{"compound": "amorphous ZrF4", "system": "reaction Zr(acac)* + 3 F* → Zr vacancy + ZrF3(acac)(g) at a top Zr atom (originally bonded to 6 F), 1.39 nm² cell", "method": "HSE06-D3(BJ)//r2SCAN+rVV10", "remark": "not checked against measurements; one site of one small amorphous model", "etch product desorption energy [eV]": 3.21}
{"compound": "fluorinated bixbyite Y2O3(111), with 3.1 F per nm²", "system": "reaction Y(CH3)3* → Y vacancy + Y(CH3)3(g) at a top Y atom (originally bonded to 3 O and 3 F), 1.94 nm² cell", "method": "r2SCAN+rVV10", "remark": "not checked against measurements; a state may be metastable", "etch product desorption energy [eV]": 7.76}
{"compound": "amorphous HfO2 with 6.7 F per nm²", "system": "reaction Hf(CO)* + 4 F* → Hf vacancy + HfF4(CO)(g) at a top Hf atom (originally bonded to 5 F and 1 O), 1.19 nm² cell", "method": "r2SCAN+rVV10", "remark": "not checked against measurements; a state may be metastable; one patch of a glass that a learned potential made; the surface is metastable, as it has a lower form", "etch product desorption energy [eV]": 4.37}
{"compound": "amorphous HfOF2", "system": "reaction Hf(hfac)3* + F* → Hf vacancy + HfF(hfac)3(g) at a top Hf atom (originally bonded to 6 F), 1.39 nm² cell", "method": "HSE06-D3(BJ)//r2SCAN+rVV10", "remark": "not checked against measurements; a state may be metastable; crowded by its periodic images; one site of one small amorphous model", "etch product desorption energy [eV]": 2.17}